{"formula": "water-induced Si–O bond rupture in a low-κ organosilicate modeled as a Si(CH3)(OH)2-OSiH3 cluster in aqueous solution", "case": "extra explicit H2O: 6, medium: pure water, mechanism: associative", "xc": "r²SCAN-D4/SMD//B3LYP-D4", "remark": "this method missed its lab check", "reactant-complex free energy at 25 °C, referenced to the free reactants [kJ/mol]": 0.0, "free energy ΔG of the reaction intermediate referenced to infinitely separated reactants (adduct, 25 °C) [kJ/mol]": 77.4, "Gibbs energy at 25 °C of the second transition state, where the silicon–oxygen bond breaks, referenced to infinitely separated reactants [kJ/mol]": 85.6, "ΔG_PC relative to isolated reactants (T = 25 °C) [kJ/mol]": 20.4}
{"formula": "Si-O bond breaking by H3PO4 (aqueous, SiO_xN_y cluster model SiF3-OSi(NH2)3)", "case": "microsolvated by 3 extra waters, 1 mol/L etchant, associative route", "xc": "r²SCAN-D4/SMD//B3LYP-D4", "remark": "this method missed its lab check", "reactant-complex free energy at 25 °C, referenced to the free reactants [kJ/mol]": -12.2, "Gibbs energy change from the separated reactants to the first intermediate (adduct) at 25 °C [kJ/mol]": -31.1, "Gibbs free energy of TS2 (Si–O bond formation) relative to the separated reactants at 25 °C [kJ/mol]": -10.6, "Gibbs energy ΔG of the 2nd intermediate (addition complex) relative to the infinitely separated reactants at 25 °C [kJ/mol]": -38.9, "relative free energy of TS3 (2 H transfers, 25 °C, isolated reactants = 0) [kJ/mol]": -37.5, "G(INT3, adduct) − G(separated reactants) at 25 °C [kJ/mol]": -41.7}
{"formula": "water-induced Al–N bond scission in aqueous AlF2(H2O)-NHAl(OH)2(H2O) (a molecular model of AlN)", "case": "+3 explicit H2O, pure H2O, hydrolysis", "xc": "r²SCAN-D4/SMD//B3LYP-D4", "remark": "this method missed its lab check; includes the metal's uptake of water; the metal may hold too few waters; forms with a further bridge, which can be much lower, were left out", "reactant-complex free energy at 25 °C, referenced to the free reactants [kJ/mol]": -28.5, "ΔG_TS relative to the free reactants for Al–N bond scission at 25 °C [kJ/mol]": 28.4, "ΔG_PC relative to isolated reactants (T = 25 °C) [kJ/mol]": -70.0}
{"formula": "the aqueous oxidation of the Ge-Si bond of Ge(SiH3)2(OH)-SiH3 (a cluster model of SiGe) by H2O2 with NH3", "case": "3 further explicit waters, etchant at 1 mol/L, its parts already together, multistep oxidation", "xc": "ωB97M-V/SMD//B3LYP-D4", "remark": "this method missed its lab check", "reactant-complex free energy at 25 °C, referenced to the free reactants [kJ/mol]": 17.5, "Gibbs free energy difference ΔG at 25 °C of transition state 1 (Si-O formation accompanied by H transfer) with respect to the sum of the isolated reactants [kJ/mol]": 49.3, "Gibbs energy change on forming the intermediate (bond not yet broken) from the isolated reactants at 25 °C [kJ/mol]": 41.4, "Gibbs energy of the second transition state relative to the separated reactants (Ge-O forms, Ge-Si breaks and O-O breaks, 25 °C) [kJ/mol]": 55.8, "ΔG_PC relative to isolated reactants (T = 25 °C) [kJ/mol]": -413.7}
{"formula": "NH2O⁻-induced splitting of Ge(SiH3)2(OH)-SiH3 (SiGe model cluster) at its Ge–Si bond under aqueous conditions", "case": "microsolvated by 3 extra waters, 1 mol/L etchant, associative route", "xc": "r²SCAN-D4/SMD//B3LYP-D4", "remark": "this method missed its lab check", "reactant-complex free energy at 25 °C, referenced to the free reactants [kJ/mol]": -4.2, "Gibbs free energy difference ΔG at 25 °C of transition state 1 (Ge-O formation accompanied by H transfer) with respect to the sum of the isolated reactants [kJ/mol]": 14.2, "Gibbs energy change from the separated reactants to the first intermediate (adduct) at 25 °C [kJ/mol]": 10.1, "ΔG of the second intermediate vs. separated reactants (bond broken, new group bound to the center, 25 °C) [kJ/mol]": 77.8, "Gibbs free energy of TS3 (H transfer) relative to the separated reactants at 25 °C [kJ/mol]": 74.8, "ΔG_PC relative to isolated reactants (T = 25 °C) [kJ/mol]": -0.6}
{"formula": "rupture of the Si–H bond on acid (H3O⁺) hydrolysis of SiH3-H in water", "case": "with 3 extra water molecules treated explicitly, 1 mol L⁻¹ etchant, direct pathway involving no adduct", "xc": "DLPNO-CCSD(T)/CBS//B3LYP-D4 plus ωB97M-V/SMD solvation", "remark": "this method missed its lab check; probably too high, as the hydronium must stay beside the bond", "reactant-complex free energy at 25 °C, referenced to the free reactants [kJ/mol]": 30.4, "activation free energy ΔG‡ for Si–H scission with Si–O bond formation and 3 H transfers at 25 °C (referenced to infinitely separated reactants) [kJ/mol]": 137.9, "ΔG_PC relative to isolated reactants (T = 25 °C) [kJ/mol]": -14.2}
{"formula": "HF attack on a Ti(OH)2F-OTi(OH)3 cluster representing TiO2 with Ti–O bond rupture in aqueous medium", "case": "microsolvated by 3 extra waters, 1 mol/L etchant, metal binds the entering ligand first", "xc": "LC-ωPBE-D3(BJ)/SMD//B3LYP-D4", "remark": "this method missed its lab check; includes the metal's uptake of water; the metal may hold too few waters; forms with a further bridge, which can be much lower, were left out", "reactant-complex free energy at 25 °C, referenced to the free reactants [kJ/mol]": -14.6, "Gibbs free energy change at 25 °C from the separated reactants to transition state 1 (Ti-F bond-forming step) [kJ/mol]": 7.5, "intermediate free energy referenced to the free reactants (bond not yet broken, entering group other than water bonded to the metal, 25 °C) [kJ/mol]": -41.0, "Gibbs energy at 25 °C of the second transition state, where the titanium–oxygen bond breaks, referenced to infinitely separated reactants [kJ/mol]": -0.5, "ΔG_PC relative to isolated reactants (T = 25 °C) [kJ/mol]": -17.3}
{"formula": "Si-Cl acid hydrolysis of Si(SiH3)3-Cl with H3O⁺ (halogen-etched Si cluster model, aqueous)", "case": "microsolvated by 4 extra waters, 1 mol/L etchant, associative route", "xc": "ωB97M-V/C-PCM//B3LYP-D4", "remark": "this method missed its lab check; probably too high, as the hydronium must stay beside the bond", "reactant-complex free energy at 25 °C, referenced to the free reactants [kJ/mol]": 38.0, "free energy ΔG of the reaction intermediate referenced to infinitely separated reactants (adduct, 25 °C) [kJ/mol]": 54.5, "relative Gibbs energy of TS2 at 25 °C (Si-Cl cleavage and 2 H transfers, separated reactants set to zero) [kJ/mol]": 68.5, "ΔG_PC relative to isolated reactants (T = 25 °C) [kJ/mol]": 63.8}
{"formula": "the aqueous cleavage of the Si-O bond of Si(OSiH3)3-OH (a cluster model of SiO2) by water (helped by H2SO4)", "case": "3 further explicit waters, etchant at 1 mol/L, its parts already together, associative path", "xc": "PBE0-D3(BJ)/SMD//B3LYP-D4", "remark": "this method missed its lab check", "reactant-complex free energy at 25 °C, referenced to the free reactants [kJ/mol]": 19.6, "Gibbs free energy difference ΔG at 25 °C of transition state 1 (Si-O formation accompanied by H transfer) with respect to the sum of the isolated reactants [kJ/mol]": 78.8, "free energy ΔG of the reaction intermediate referenced to infinitely separated reactants (adduct, 25 °C) [kJ/mol]": 73.2, "ΔG‡ of the second TS (Si–O scission with H transfer, 25 °C) measured from the separated reactants [kJ/mol]": 80.1, "ΔG_PC relative to isolated reactants (T = 25 °C) [kJ/mol]": 16.5}
{"formula": "Si-N bond breaking by F⁻(aq) in SiCN modeled as a SiF3-NHCH3 cluster", "case": "microsolvated by 3 extra waters, 1 mol/L etchant, associative route", "xc": "LC-ωPBE-D3(BJ)/SMD//B3LYP-D4", "remark": "this method missed its lab check", "reactant-complex free energy at 25 °C, referenced to the free reactants [kJ/mol]": 28.7, "Gibbs energy change from the separated reactants to the first intermediate (adduct) at 25 °C [kJ/mol]": -20.2, "Gibbs energy ΔG of the 2nd intermediate (addition complex) relative to the infinitely separated reactants at 25 °C [kJ/mol]": 18.6, "G(INT3, adduct) − G(separated reactants) at 25 °C [kJ/mol]": -74.2, "TS4 Gibbs energy ΔG referenced to the separate reactants at 25 °C (Si–N bond rupture) [kJ/mol]": -24.5, "ΔG_PC relative to isolated reactants (T = 25 °C) [kJ/mol]": -69.5}
{"formula": "the aqueous oxidation of the Si-H bond of SiH3-H by H2O2 with HCl", "case": "3 further explicit waters, etchant at 1 mol/L, its parts already together, one-step oxidation", "xc": "DLPNO-CCSD(T)/CBS//B3LYP-D4 plus ωB97M-V/SMD solvation", "remark": "this method missed its lab check", "reactant-complex free energy at 25 °C, referenced to the free reactants [kJ/mol]": 28.4, "Gibbs energy of the transition state relative to the separated reactants (Si-O forms, H-O forms, Si-H breaks, O-O breaks and H transfer, 25 °C) [kJ/mol]": 145.8, "ΔG_PC relative to isolated reactants (T = 25 °C) [kJ/mol]": -422.7}
{"formula": "H2PO4⁻ pathway for Si–O cleavage of the SiO_xN_y model cluster Si(NH2)2(OH)-OSiH3 in water", "case": "microsolvated by 3 extra waters, 1 mol/L etchant, associative route", "xc": "LC-ωPBE-D3(BJ)/SMD//B3LYP-D4", "remark": "this method missed its lab check", "reactant-complex free energy at 25 °C, referenced to the free reactants [kJ/mol]": 7.2, "Gibbs free energy difference ΔG at 25 °C of transition state 1 (Si-O formation accompanied by H transfer) with respect to the sum of the isolated reactants [kJ/mol]": 31.6, "free energy ΔG of the reaction intermediate referenced to infinitely separated reactants (adduct, 25 °C) [kJ/mol]": -30.3, "ΔG‡ of the second TS (Si–O scission with H transfer, 25 °C) measured from the separated reactants [kJ/mol]": 29.9, "ΔG_PC relative to isolated reactants (T = 25 °C) [kJ/mol]": 10.1}
{"formula": "HBr attack on an In(OH)2(H2O)-SbH2 cluster representing InSb with In–Sb bond rupture in aqueous medium", "case": "pathway with the new ligand coordinating to the metal first, 3 additional explicit waters, preformed etchant complex at 1 mol/L", "xc": "ωB97M-V/SMD//B3LYP-D4", "remark": "this method missed its lab check; includes the metal's uptake of water; the metal may hold too few waters", "reactant-complex free energy at 25 °C, referenced to the free reactants [kJ/mol]": -60.1, "free energy of intermediate 1 (bond not yet cleaved, new ligand other than water bound to the metal) at 25 °C with respect to the separated reactants [kJ/mol]": -73.9, "G_rel of the 2nd TS (H transfer, 25 °C, reference: reactants at infinite separation) [kJ/mol]": 59.2, "second-intermediate free energy referenced to the free reactants (bond not yet broken, entering group other than water bonded to the metal, 25 °C) [kJ/mol]": -0.3, "ΔG(separated reactants → In-Sb cleavage TS3) at 25 °C [kJ/mol]": 17.6, "ΔG_PC relative to isolated reactants (T = 25 °C) [kJ/mol]": -14.2}
{"formula": "the aqueous cleavage of the Si-Ge bond of Si(GeH3)(OH)2-GeH3 (a cluster model of SiGe) by OH⁻", "case": "no further explicit waters, etchant at 1 mol/L, associative path", "xc": "r²SCAN-D4/SMD//B3LYP-D4", "remark": "this method missed its lab check; with so few waters the separated reactants lie too high, so the etchant seems too reactive", "reactant-complex free energy at 25 °C, referenced to the free reactants [kJ/mol]": -66.3, "Gibbs free energy difference ΔG at 25 °C of transition state 1 (Si-O formation accompanied by H transfer) with respect to the sum of the isolated reactants [kJ/mol]": -7.4, "Gibbs energy change from the separated reactants to the first intermediate (adduct) at 25 °C [kJ/mol]": -63.3, "ΔG of the second intermediate vs. separated reactants (bond broken, new group bound to the center, 25 °C) [kJ/mol]": -100.4, "Gibbs free energy of TS3 (H transfer) relative to the separated reactants at 25 °C [kJ/mol]": -93.9, "ΔG_PC relative to isolated reactants (T = 25 °C) [kJ/mol]": -140.8}
{"formula": "the aqueous cleavage of the Si-Si bond of SiF3-SiF3 (a cluster model of silicon) by F⁻", "case": "3 further explicit waters, etchant at 1 mol/L, associative path", "xc": "ωB97M-V/SMD//B3LYP-D4", "remark": "this method missed its lab check", "reactant-complex free energy at 25 °C, referenced to the free reactants [kJ/mol]": 8.9, "Gibbs energy change from the separated reactants to the first intermediate (adduct) at 25 °C [kJ/mol]": -49.4, "ΔG(isolated reactants → TS2) at 25 °C (Si-F formation and 3 H transfers in TS2) [kJ/mol]": -34.0, "Gibbs energy ΔG of the 2nd intermediate (addition complex) relative to the infinitely separated reactants at 25 °C [kJ/mol]": -80.6, "ΔG_TS3 relative to the separated reactants, Si-Si cleavage, 25 °C [kJ/mol]": -37.6, "ΔG(isolated reactants → IM3) at 25 °C (bond broken and new group on the center in IM3) [kJ/mol]": -52.3}
{"formula": "the aqueous cleavage of the Ge-O bond of Ge(SiH3)3-OH (a cluster model of SiGe) by H3PO4", "case": "3 further explicit waters, etchant at 1 mol/L, direct path with no adduct", "xc": "ωB97M-V/C-PCM//B3LYP-D4", "remark": "this method missed its lab check", "reactant-complex free energy at 25 °C, referenced to the free reactants [kJ/mol]": 14.9, "ΔG‡ relative to separated reactants (Ge-O forming, Ge-O breaking, 2 H transfers, 25 °C) [kJ/mol]": 58.5, "ΔG_PC relative to isolated reactants (T = 25 °C) [kJ/mol]": -0.7}